- bare Ge(100), with buckled dimers (p(2×2)), surface Ge atom (bonded to 3 Ge, and to P of the adsorbate; 0.5 Å below the adsorbate-free surface's top heavy atom) beside reacted PCl3 (split into Cl2P (on Ge) and Cl (on Ge)), coverage 0.78 per nm²: r²SCAN+rVV10 (remark: other products may be lower) length of the shortest germanium–germanium bond 2.44 Å, longest Ge–Ge bond 2.51 Å, distance from surface Ge to the bonded P atom of the adsorbate 2.37 Å